Simulation summary

Within PET-OMAD-S (machine-learned potential), Sr4AlGa5 (space group Amm2) is found to have an elastic Debye temperature of 242.6 K.
Cd2Zn4SSe5 (space group Cm) was studied in PET-OMat-S (machine-learned potential), where its elastic Debye temperature equals 241.7 K.
Within PET-OMat-S (machine-learned potential), Ga4InN4Sb (space group Imm2) is found to have an elastic Debye temperature of 426.6 K.
Within MACE-MPA-0+D3(BJ) (machine-learned potential), Ca2BiPO6 (space group Cmc21) is found to have an elastic Debye temperature of 365.1 K.
AlGaAsSb (space group Pmc21) was studied in PET-OMat-S (machine-learned potential), where its elastic Debye temperature equals 292.9 K.
MgLi2SiSe4 (space group I-42m) was studied in GGA-PBEsol, where its elastic Debye temperature equals 240.6 K.
Within MACE-MPA-0 (machine-learned potential), Nb2GaAlO8 (space group P-1) is found to have an elastic Debye temperature of 542.0 K.
Within GGA-PBEsol, RuCu5 (space group Pm) is found to have an elastic Debye temperature of 375.0 K.
NiCs2Cl5 (space group I4mm) was studied in GGA-PBEsol, where its elastic Debye temperature equals 140.7 K.
InGa3ScAlN6 (space group R3) was studied in PET-OMat-S (machine-learned potential), where its elastic Debye temperature equals 543.3 K.
Within optB88-vdW, Rb2GeClIBr2 (space group Immm) is found to have an elastic Debye temperature of 129.4 K.
Within MACE-MPA-0 (machine-learned potential), Bi2Gd2S3O3 (space group Cm) is found to have an elastic Debye temperature of 181.1 K.
ordered InP0.75As0.25 (space group P3m1) was studied in GGA-PBEsol, where its elastic Debye temperature equals 275.6 K.
Zr3Pb2O8 (space group C2/m) was studied in LC-ωPBE, where its elastic Debye temperature equals 285.3 K.
Within GFN1-xTB (tight binding), ordered AgCl0.5I0.5 (space group I-42d) is found to have an elastic Debye temperature of 128.1 K.
Within GGA-PBEsol, Pt3Ba2 (space group Cmce) is found to have an elastic Debye temperature of 174.9 K.
Within r²SCAN, AgYCd2 (space group Imm2) is found to have an elastic Debye temperature of 208.1 K.
Al3GaP2As2 (space group Amm2) was studied in PBEsol+D3, where its elastic Debye temperature equals 417.0 K.
Within GGA-PBEsol, SnSc5Te5 (space group C2/m) is found to have an elastic Debye temperature of 276.9 K.
Within MACE-MPA-0 (machine-learned potential), CuScBaSe3 (space group Cmcm) is found to have an elastic Debye temperature of 250.9 K.
MoVGe4 (space group Cmme) was studied in r²SCAN, where its elastic Debye temperature equals 533.1 K.
ordered TiSi0.5Ge1.5 (space group Pm) was studied in r²SCAN, where its elastic Debye temperature equals 501.3 K.
ordered BaS0.8Te0.2 (space group Immm) was studied in MACE-MPA-0 (machine-learned potential), where its elastic Debye temperature equals 233.5 K.